First-principles data

crystal  space group  functional  result
K2S5Sn2  #15  optB88-vdW  V/N 26.6 Å3/atom
BaMgF4  Cmc21  B3LYP  high-frequency relative permittivity 2.13